non-crystalline Al2O3 on top of a single WSe2 monolayer, mean line of the regular Se atoms inside the monolayer WSe2 in a stack; HSE06 ΔSCF on HSE06+D3(BJ) geometries (remark: one small model of the interface); difference of the Se 3d binding energy from that of gaseous H2Se (the solid's counted from the valence band maximum of monolayer WSe2, and the gas's from the vacuum level) -8.34 eV